DFT results

## N5 Ta4 (I4/m, No. 87), Fe dopant on a N site, most favorable crystallographically distinct site
DFT-r2SCAN results
partial charge on iron from Bader analysis: 0.42 e
Fe site moment, m(Fe): 2.65 μ_B
defect relaxation volume: 1.6 Å^3
d_min(Fe-N): 2.21 Å
d_min(Fe-Ta): 2.70 Å

## amorphous In₂O₃ (a-In₂O₃), H atom (of a hydroxyl; nearest O at 0.969 and 2.34 Å; its O has In at 2.35 Å (which has 7 O), In at 2.43 Å (5 O), In at 2.46 Å (5 O)) at interstitial H (charge -1; as a hydroxyl; nearest metals In at 2.6 Å, In at 2.7 Å, In at 2.8 Å, In at 2.8 Å and In at 2.9 Å)
LAK on r²SCAN geometries results
remark: such values missed their lab check, which had only other elements; a learned potential made the glass; metals trap two of the electrons, and in HSE06 such forms are almost never as stable as charge +1; includes a lasting rearrangement of the glass
C_Q(²H): 0.298 MHz
electric-field-gradient (EFG) asymmetry η: 0.03

## O vacancy with added 2 F near the interface of SiO2 on Si(001) (model 2), distance from interface 1 into the amorphous SiO₂: 1.4 Å
DFT-r2SCAN results
remark: one site in one model; shallow levels aren't counted
thermodynamically stable charge state across the entire band gap of Si: 0.00 e

## Zr(NMe2)4 adsorbed on hydroxylated monoclinic HfO2(001), with 7.6 bridging OH per nm², coverage 0.95 per nm², reacted: ZrC8H26N4 (with H2 from the surface, on O)
ωB97M-V//r²SCAN+rVV10 results
remark: not checked against measurements; other products may be lower
adsorption energy with surface reaction, referenced to the gas-phase molecule (exothermic negative): -3.17 eV

## the reaction Si3H8* → SiH3SiH2SiH2* + H* on Si-terminated Mo3Si(110) precovered with 3.7 N(CH3)2 per nm², 1.35 nm² cell
optB88-vdW//rev-vdW-DF2 results
remark: not checked against measurements; the layer rearranges into a higher form than its reference, and a lower one may exist; an adsorbate has partly split; the search may have missed a lower arrangement of the layer
energy of reaction with all species adsorbed separately: -0.19 eV

## amorphous indium gallium zinc oxide with an atomic ratio of In:Ga:Zn = 3:2:1, O atom (bonded to 1 In, 1 Ga and 1 Zn; 3.91 Å from the defect) at interstitial H (charge -1; as a hydroxyl; nearest metals Ga at 2.5 Å, In at 2.6 Å, Zn at 2.6 Å, Zn at 3.0 Å and In at 3.1 Å)
DFT-r2SCAN results
remark: not checked against measurements; a learned potential made the glass; it may ionize in a larger cell; metals trap two of the electrons, and in HSE06 such forms are almost never as stable as charge +1; includes a lasting rearrangement of the glass; without the cell's charged background, about 0.2 eV higher per unit of positive charge; with the core hole its sign may differ
ΔEB(O 1s, initial state) with respect to the pristine-film O average: 0.26 eV
initial-state O 1s core-level binding energy shift relative to the same atom in the defect-free structure: 0.08 eV

## ordered Mg₀.₂₅Zn₀.₇₅Se (P4̄3m, No. 215), Ti interstitial, atomically ordered alloy
r²SCAN with HSE06 band edges results
remark: a lower state may be missing; a charge may not be stable; a further charge may be stable
upper limit of the stable charge-state range: 4 e

## CCO* → CO* + C* on Al/Ru-terminated RuAl(110)
harmonic transition-state theory on r²SCAN+rVV10//rev-vdW-DF2 results
remark: the same calculation in rev-vdW-DF2 missed its lab check on barriers; the slab's lower magnetic state isn't used
lg(k_fwd/s⁻¹) at 200 °C: 10.3
lg(k_fwd/s⁻¹) at 300 °C: 10.8
lg(k_fwd/s⁻¹) at 400 °C: 11.2
log10 of the reverse rate constant in s⁻¹ at 300 °C, per site at unit coverages: -1.3